Simulation summary

monoclinic ZrO2, Cu replacing Zr; r²SCAN; copper Bader net charge at a total defect charge of +3 1.33 e; copper Bader net charge at a total defect charge of +2 1.37 e; copper Bader net charge at a total defect charge of +1 1.33 e; copper Bader net charge at a total defect charge of -2 1.21 e; copper Bader net charge at a total defect charge of -3 0.79 e
adatom on Cu(111), added Cu atom (originally bonded to 3 Cu) carrying 2 Cl and 2 PMe3, A = 1.37 nm² per surface cell; r²SCAN+rVV10 (remark: a state may be metastable); Bader charge on Cu 0.39 e; total Bader charge of the ligands -0.88 e; outward atomic displacement of Cu 1.69 Å; CN of Cu to the surface (remaining bonds, excluding ligands) 0.0
CuCl2(001), top Cu atom (originally bonded to 4 Cl) carrying 2 acac (the surface has 2 Cl fewer), 1.67 nm² cell; r²SCAN+rVV10 (remark: a lower magnetic state may exist; a state is an ion pair, not a neutral adsorbed molecule; a state may be metastable; an electron also moves, which the equation doesn't show; its electronic state is in doubt); Bader charge on Cu 1.32 e; total Bader charge of the ligands -0.52 e; outward atomic displacement of Cu 4.11 Å; CN of Cu to the surface (remaining bonds, excluding ligands) 0.0